Simulation summary

Sr$_{2}$PaCl$_{8}$ (space group C2/m, #12); r2SCAN+rVV10; energy above hull: 55 meV/atom; cohesive energy: 4.52 eV/atom; density: 3.52 g/cm³; formation energy with spin-orbit coupling: -2.586 eV/atom
TmTl2RbCl6 (space group No. 148); r2SCAN+rVV10 (remark: 4f levels left out); energy above hull: 24 meV/atom; density: 4.51 g/cm³; formation energy with spin-orbit coupling: -2.008 eV/atom